Calculations on Al(iPr-amd)(CH3)2 adsorbed on Al-terminated θ-CuAl2(001) (iPr-amd: N,N'-diisopropylacetamidinate) with r²SCAN+rVV10//rev-vdW-DF2 (remark: the same calculation in rev-vdW-DF2 missed its lab check on binding energies) yield a harmonic free energy of adsorption at 10 Pa (200 °C) of 0.62 eV, a harmonic free energy of adsorption at 10 Pa (300 °C) of 0.98 eV and a harmonic free energy of adsorption at 10 Pa (400 °C) of 1.35 eV.
With r²SCAN+rVV10//rev-vdW-DF2, we obtain for atomic Zn on Ir(111) (remark: the same calculation in rev-vdW-DF2 missed its lab check on binding energies) a harmonic free energy of adsorption at 10 Pa (200 °C) of -1.28 eV, a harmonic free energy of adsorption at 10 Pa (300 °C) of -1.07 eV and a harmonic free energy of adsorption at 10 Pa (400 °C) of -0.87 eV.
Calculations on CH₃C(CH₃)NH on the mixed cobalt/silicon-terminated CoSi (100) surface with r²SCAN+rVV10//rev-vdW-DF2 (remark: the same calculation in rev-vdW-DF2 missed its lab check on binding energies; the slab's lower magnetic state isn't used) yield a harmonic free energy of adsorption at 10 Pa (200 °C) of -0.52 eV, a harmonic free energy of adsorption at 10 Pa (300 °C) of -0.23 eV and a harmonic free energy of adsorption at 10 Pa (400 °C) of 0.06 eV.
Calculations on HCl* on Al-terminated RuAl(100) with optB88-vdW//rev-vdW-DF2 (remark: the same calculation in rev-vdW-DF2 missed its lab check on binding energies) yield a harmonic free energy of adsorption at 10 Pa (200 °C) of 0.65 eV, a harmonic free energy of adsorption at 10 Pa (300 °C) of 0.85 eV and a harmonic free energy of adsorption at 10 Pa (400 °C) of 1.04 eV.
Calculations on CH₃ on N-terminated ε-TaN(101̄1) with RPBE//rev-vdW-DF2 (remark: the same calculation in rev-vdW-DF2 missed its lab check on binding energies) yield a harmonic free energy of adsorption at 10 Pa (200 °C) of -1.13 eV, a harmonic free energy of adsorption at 10 Pa (300 °C) of -0.90 eV and a harmonic free energy of adsorption at 10 Pa (400 °C) of -0.67 eV.
Calculations on atomic Cl on Rh(211) with rev-vdW-DF2 (remark: this method missed its lab check on binding energies) yield a harmonic free energy of adsorption at 10 Pa (200 °C) of -2.89 eV, a harmonic free energy of adsorption at 10 Pa (300 °C) of -2.69 eV and a harmonic free energy of adsorption at 10 Pa (400 °C) of -2.48 eV.
With optB88-vdW//rev-vdW-DF2, we obtain for CH₃OH/NiSi(010) (Ni/Si-terminated, axis convention b < a < c) (remark: the same calculation in rev-vdW-DF2 missed its lab check on binding energies) a harmonic free energy of adsorption at 10 Pa (200 °C) of 0.33 eV, a harmonic free energy of adsorption at 10 Pa (300 °C) of 0.57 eV and a harmonic free energy of adsorption at 10 Pa (400 °C) of 0.80 eV.
Calculations on CH3NH2 adsorbed on Si-terminated PtSi(011) (axes b < a < c) with optB88-vdW//rev-vdW-DF2 (remark: the same calculation in rev-vdW-DF2 missed its lab check on binding energies) yield a harmonic free energy of adsorption at 10 Pa (200 °C) of -0.21 eV, a harmonic free energy of adsorption at 10 Pa (300 °C) of 0.03 eV and a harmonic free energy of adsorption at 10 Pa (400 °C) of 0.28 eV.
With rev-vdW-DF2, we obtain for cyclo[CH2CH2CH2CH2CH2] adsorbed on Si-terminated ZrSi2(021) (axes c < a < b) (remark: this method missed its lab check on binding energies) a harmonic free energy of adsorption at 10 Pa (200 °C) of 0.75 eV, a harmonic free energy of adsorption at 10 Pa (300 °C) of 0.98 eV and a harmonic free energy of adsorption at 10 Pa (400 °C) of 1.21 eV.
With optB88-vdW//rev-vdW-DF2, we obtain for SiF₂ on Mo(321) (remark: the same calculation in rev-vdW-DF2 missed its lab check on binding energies) a harmonic free energy of adsorption at 10 Pa (200 °C) of -1.58 eV, a harmonic free energy of adsorption at 10 Pa (300 °C) of -1.32 eV and a harmonic free energy of adsorption at 10 Pa (400 °C) of -1.07 eV.
Calculations on NO adsorbed on Co(0001) with r²SCAN+rVV10//rev-vdW-DF2 (remark: the same calculation in rev-vdW-DF2 missed its lab check on binding energies) yield a harmonic free energy of adsorption at 10 Pa (200 °C) of -1.16 eV, a harmonic free energy of adsorption at 10 Pa (300 °C) of -0.92 eV and a harmonic free energy of adsorption at 10 Pa (400 °C) of -0.67 eV.
With RPBE//rev-vdW-DF2, we obtain for CHCCCH adsorbed on Ru(10-15) (remark: the same calculation in rev-vdW-DF2 missed its lab check on binding energies) a harmonic free energy of adsorption at 10 Pa (200 °C) of -2.34 eV, a harmonic free energy of adsorption at 10 Pa (300 °C) of -2.05 eV and a harmonic free energy of adsorption at 10 Pa (400 °C) of -1.77 eV.
Calculations on CH3OH adsorbed on Si-terminated TaSi2(10-12) with optB88-vdW//rev-vdW-DF2 (remark: the same calculation in rev-vdW-DF2 missed its lab check on binding energies) yield a harmonic free energy of adsorption at 10 Pa (200 °C) of 0.60 eV, a harmonic free energy of adsorption at 10 Pa (300 °C) of 0.84 eV and a harmonic free energy of adsorption at 10 Pa (400 °C) of 1.08 eV.
Calculations on atomic I on the mixed Si/Ti-terminated Ti₅Si₃(0001) surface with optB88-vdW//rev-vdW-DF2 (remark: the same calculation in rev-vdW-DF2 missed its lab check on binding energies; the program warned about an electronic state) yield a harmonic free energy of adsorption at 10 Pa (200 °C) of -3.02 eV, a harmonic free energy of adsorption at 10 Pa (300 °C) of -2.81 eV and a harmonic free energy of adsorption at 10 Pa (400 °C) of -2.61 eV.
With rev-vdW-DF2, we obtain for atomic F adsorbed on Si-terminated hexagonal MoSi2(10-11) (remark: this method missed its lab check on binding energies) a harmonic free energy of adsorption at 10 Pa (200 °C) of -4.10 eV, a harmonic free energy of adsorption at 10 Pa (300 °C) of -3.89 eV and a harmonic free energy of adsorption at 10 Pa (400 °C) of -3.68 eV.
With rev-vdW-DF2, we obtain for SiH₂F₂* on Si-terminated NiSi₂(111) (remark: this method missed its lab check on binding energies) a harmonic free energy of adsorption at 10 Pa (200 °C) of 0.87 eV, a harmonic free energy of adsorption at 10 Pa (300 °C) of 1.08 eV and a harmonic free energy of adsorption at 10 Pa (400 °C) of 1.29 eV.